{"formula": "K9V2P4F5", "sg": "Cm", "xc": "r²SCAN", "remark": "the magnetic order is undecided", "net spin moment [Bohr magnetons per atom]": 0.10}
{"formula": "BaMnSbAs", "sg": "Imm2", "xc": "r²SCAN", "cell volume per atom [Å^3/atom]": 28.2}
{"formula": "NaTl2O2F3", "sg": "R-3m", "xc": "HSE", "theoretical minimum direct energy gap [eV]": 1.75}
{"formula": "K2PbCuCl6", "sg": "P21/c", "xc": "HSE", "theoretical bandgap energy [eV]": 1.61}
{"formula": "Sr2PbCu2O5", "sg": "Cm", "xc": "r²SCAN", "net spin moment [Bohr magnetons per atom]": 0.00}
{"formula": "K2CrF4", "sg": "I4/mmm", "xc": "r²SCAN", "ρ [g cm⁻³]": 3.01, "E_hull (compound itself excluded from the hull) [meV/atom]": 110, "cohesive energy per atom [eV atom⁻¹]": 4.12}
{"formula": "Mn2ZnAs2", "sg": "Cm", "xc": "HSE", "theoretical bandgap energy [eV]": 0.86}
{"formula": "Eu2ReC3H", "sg": "Immm", "xc": "r²SCAN", "ρ [g cm⁻³]": 9.01, "E_hull (compound itself excluded from the hull) [meV/atom]": 455, "cohesive energy per atom [eV atom⁻¹]": 5.14, "Fermi-level density of states [per eV per atom]": 0.49}
{"formula": "LaPtAu", "sg": "P-62m", "xc": "r2SCAN+rVV10", "ρ [g cm⁻³]": 13.20, "E_hull (compound itself excluded from the hull) [meV/atom]": 5, "cohesive energy per atom [eV atom⁻¹]": 5.73, "Fermi-level density of states [per eV per atom]": 0.43}
{"formula": "Na2CoGeO4", "sg": "Pmn21", "xc": "r2SCAN+U", "theoretical minimum direct energy gap [eV]": 2.25}
{"formula": "K3ErV2O8", "sg": "P-3m1", "xc": "r2SCAN+rVV10", "remark": "4f moments left out", "net spin moment [Bohr magnetons per atom]": 0.00}
{"formula": "TbNiH3", "sg": "Cmcm", "xc": "GGA-PBE", "remark": "4f moments left out", "largest local moment [μB]": 0.32, "magnetic polarization J [T]": 0.10, "modulus of the electron spin polarization P(EF) [%]": 38, "FM stabilisation energy against the most favourable competing order [meV per magnetic atom]": 0.0}
{"formula": "Zr3As", "sg": "I-4", "xc": "r²SCAN", "cell volume per atom [Å^3/atom]": 20.9}
{"formula": "Li2SiAs2", "sg": "C2/c", "xc": "HSE", "theoretical bandgap energy [eV]": 1.10}
{"formula": "LiGdCl4", "sg": "I4_1/a", "xc": "r2SCAN+rVV10", "ρ [g cm⁻³]": 3.75, "E_hull (compound itself excluded from the hull) [meV/atom]": 10, "cohesive energy per atom [eV atom⁻¹]": 4.35}
{"formula": "MgZr2Nb5", "sg": "P4/mmm", "xc": "r²SCAN", "B0 [GPa]": 102}
{"formula": "trichloroisocyanuric acid (C3O3N3Cl3)", "sg": "P-62m", "xc": "r2SCAN+D4", "formation energy from the elements [eV atom⁻¹]": -0.27}
{"formula": "GdFe2B2", "sg": "I4/mmm", "xc": "r²SCAN", "B0 [GPa]": 139}
{"formula": "K2Fe3Se4", "sg": "Ibam", "xc": "r²SCAN", "formation energy from the elements [eV atom⁻¹]": -0.83}
{"formula": "orthorhombic barium metasilicate", "xc": "GGA-PBE", "net spin moment [Bohr magnetons per atom]": 0.00}
{"formula": "Cs2KAlAs2", "sg": "Pccm", "xc": "r2SCAN+rVV10", "net spin moment [Bohr magnetons per atom]": 0.00}
{"formula": "Li2InGaTe4", "sg": "Pm", "xc": "HSEsol", "net spin moment [Bohr magnetons per atom]": 0.00}
{"formula": "Rb2PdI3Br", "sg": "Amm2", "xc": "r2SCAN+rVV10", "cell volume per atom [Å^3/atom]": 41.6}
{"formula": "Ba2NdFeO5", "sg": "Ima2", "xc": "r2SCAN+U", "remark": "4f moments left out", "largest local moment [μB]": 3.67, "magnetic polarization J [T]": 0.00, "FM stabilisation energy against the most favourable competing order [meV per magnetic atom]": -7}